Within r2SCAN with HSE06 band edges, a F_{O} center in orthorhombic perovskite YGaO3 (Wyckoff position 8d at (0.2, 0.55, 0.7), chemical potential limit that minimizes the defect formation energy) is found to have a formation energy for E_F in the middle of the band gap of 0.10 eV.

Within HSE06, Cd_{Ga}-Si_{Ga} in zincblende gallium(III) phosphide (F-43m) (remark: shallow levels aren't counted) is found to have a sole stable charge state q of 0 e.